When hcp Ru(0001) with a thin melt-quenched RuO2 overlayer (layer areal density 41 atoms/nm², average of 2 samples, 101 Å² in-plane cell) is calculated with DFT-r2SCAN (remark: a learned potential made the layer), the mean Ru-O bond length between added atoms and substrate is 2.06 angstrom and the average Ru(ads)–Ru(substrate) bond distance is 3.07 angstrom.